Calculated properties

RPBE gives Mo self-diffusion along the coincidence interface of Mo(110) with Ta-terminated WC-type TaN(0001) (15:14 coincidence cell, rotation angle 0.4°, TaN strained by 1.4% and -0.7%) (remark: the same calculation in r2SCAN missed its lab check; an idealized interface) an energy required to form a Mo vacancy of 2.62 eV. DFT (r2SCAN) predicts that bulk self-diffusion of molybdenum (remark: this method missed its lab check) has an energy required to form a Mo vacancy of 3.06 eV and a formation energy E_f of the Mo self-interstitial defect of 7.97 eV.